Simulation summary

Within RPBE//rev-vdW-DF2, the surface reaction CC(O)O_ads → CO₂_ads + C_ads over Cu(111) (remark: not checked against measurements) is found to have a reaction energy with each species adsorbed separately of 0.10 eV.